* CuZnW2O8 (space group P-1): r²SCAN+U with independent particles and r²SCAN+U's gap, at long wavelengths IPA birefringence Δn(0) in the static limit 0.235, zero-frequency IPA refractive index n(0) 2.44